DFT results

| Crystal | Symmetry | System | Functional | Remark | Result |
|---|---|---|---|---|---|
| gaseous Al(iBu) | - | name: isobutylaluminium | ωB97M-V without VV10//ωB97X-D3(BJ) | - | permanent electric dipole moment 0.97 D |
| a-Al2O3 slab with 7.2 surface OH per nm² | - | inhibitor layer of N,N-dimethylaniline (bound by PhNMe2 → PhNMe2*), in-plane cell area 1.11 nm² | optB88-vdW//r²SCAN+rVV10 | r2SCAN+rVV10 missed its lab check on layers' densities and losses; another form might fill its gaps; one patch of a glass that a learned potential made; the slab has a lower form; this layer may not form | reaction energy per added molecule from 0 to 0.9 per nm² -1.54 eV |
| an adatom of Ti on free-standing monolayer 1T-ZrS2 | - | - | rev-vdW-DF2 | such values missed their lab check | trap level Et − Ev (0/-) 1.08 eV; trap depth Ec − Et (0/-) 0.06 eV; charge-state transition energy E(0/-1) on the absolute vacuum scale -5.51 eV; trap level Et − Ev (-/2-) 1.41 eV; trap depth Ec − Et (-/2-) -0.28 eV; charge-state transition energy E(-1/-2) on the absolute vacuum scale -5.18 eV |
| ordinary Si-Si bond near the interface between SiO2 and Si(001) (model 3) | - | 1.5 Å into the Si from interface 1, at a site bonded to 1 O + 3 Si, Fermi level at the VBM of Si | DFT-r2SCAN | one site in one model; not checked against measurements | formation energy referenced to the neutral as-built site, charge state +2 1.83 eV; formation energy referenced to the neutral as-built site, charge state 0 0.00 eV |
| β-trisilicon tetranitride | P6_3/m, #176 | platinum at an interstitial site (Pt_i), lowest-energy configuration for each charge state | DD-r²SCAN | not checked against measurements | trap level Et − Ev (+/0) 2.50 eV; pressure coefficient of the (+1/0) transition level relative to the valence band maximum -1 meV/GPa; rate of change with pressure of EC − ET for the (+1/0) level 15 meV/GPa |
| Si(100)-(2×1), with one H on each dimer atom | - | etch step F2(g) → F (on a further Si and a further Si) + F (on its neighbour Si), with the surface's Si-Si parted (the first reaction of F2 near the Si-Si back bond of (*Si)2(*SiH)SiF), 1.18 nm² cell | HSE06-D3(BJ)//r²SCAN+rVV10 | not checked against measurements | reaction energy referenced to the separated reactants -5.39 eV |
| Zr2Al2O7 (amorphous) | - | reaction Al-O + H2O → Al-OH + H-O of one molecule with one Al-O bond, one representative site: d(Al–O) = 1.82 Å, attacked Al neighbors 5 O, leaving O neighbors 1 Al + 2 Zr, ∠Al–O–X = 108°, 136° from this bond | PBE0-D3(BJ) on r²SCAN+rVV10 geometries | the same calculation in r2SCAN+rVV10 missed its lab check on reaction energies; a learned potential made the glass; other bonds change too; the search is unsure in glasses with a metal; the attacked bond doesn't fully break | energy of the product minus that of the free molecule plus the empty glass 0.54 eV |
| H interstitial near the interfaces of Hf0.5Zr0.5O2 on SiO2 on Si(001) | - | 0.3 Å into the amorphous SiO2 from interface 4, the lower (001) face of Si against SiO2, bonded to 1 O at charge +1, bonded to 1 Si at charge -1, Fermi level at the VBM of Si, against H2 molecules | HISS | one site in one model; its depth differs with its charge; not checked against measurements | E_f (q = -1) 1.56 eV |